At the PBE+D3(BJ) level, trigonal NbWS2Te2 [No. 156] (uniaxial [11-20] strain of +3%) shows a density of states N(E) averaged over approximately EF ± 0.2 eV of 0.641 states/eV per atom, an energy difference ΔE with respect to the unstrained lattice of 7.412 meV atom⁻¹ and a uniaxial normal stress (compression negative) of 3.871 GPa.

At the PW91 level, tetragonal intermetallic Be2RuPt [No. 123] (pressurized to 2 GPa) shows a density of states N(E) averaged over approximately EF ± 0.2 eV of 0.587 states/eV per atom.

At the GFN1-xTB (tight binding) level, trigonal Nb2S3Se [No. 156] (pressurized to 1.5 GPa) shows a density of states N(E) averaged over approximately EF ± 0.2 eV of 1.446 states/eV per atom.

According to PBEsol, tetragonal InPbS2 (indium lead sulfide) [No. 123] has a density of states N(E) averaged over approximately EF ± 0.2 eV of 0.291 states/eV per atom and a mean magnitude of the group velocity on the Fermi surface of 6.269 10⁵ m/s.